Calculated properties

A surface Zn atom (bonded to 3 O, and to Cl of the adsorbate; 1.3 Å below the adsorbate-free surface's top heavy atom) beside the adsorbed product of the step O-H* + GaCl3 → O-GaCl2* + HCl on hydroxylated wurtzite ZnO(0001) (5.6 bridging OH/nm²) (adsorbed at a surface density of 0.92 × 10¹⁴ per cm²) was studied in r2SCAN ΔSCF on r2SCAN+rVV10 geometries (remark: its lab check passed, but had no case like this; the slab has an unscreened polarization field; the slab's own field lowers the top's lines by roughly 0.2 eV against the substrate's; its calibration, in a metal, may not carry over; the product may have lower forms), where its core-level Zn 2p3/2 binding energy (from the vacuum level of the adsorbate-free surface, calibrated to one measured line) equals 1024.73 eV.
Within r2SCAN ΔSCF on r2SCAN+rVV10 geometries, a Zn atom (in C2H5Zn; bonded to C, and to 3 N of the surface) of the adsorbed product of the step N-H* + ZnEt2 → N-ZnEt* + C2H6 on TiN(111), with a full layer of NH in the places of the next N (coverage 1.08 per nm²) (remark: its lab check passed, but had no case like this; an idealized termination; its calibration, in a metal, may not carry over; the product may have lower forms; the hole is probably overscreened in this small cell) is found to have a core-level Zn 2p3/2 binding energy (from the Fermi level, calibrated to one measured line) of 1021.82 eV.